Computed values

1. Nb3B2 in P4/mbm, aluminum substituting for niobium (6-fold site), sublattice concentration 1/18: DFT (PBEsol) density of states within about 0.4 eV of the Fermi level 0.344 states/eV per atom
2. CaRh3Ga2 in P6/mmm, neutral Rh vacancy, 36-atom cell: HISS density of states within about 0.4 eV of the Fermi level 0.373 states/eV per atom